{"compound": "AsCo2PPd2", "space_group": "P4mm, #99", "method": "r²SCAN", "mean Bader basin volume (Co) [Å³]": 10.0, "mean Bader basin volume (Pd) [Å³]": 15.5, "mean Bader basin volume (As) [Å³]": 14.6, "mean Bader basin volume (P) [Å³]": 12.7}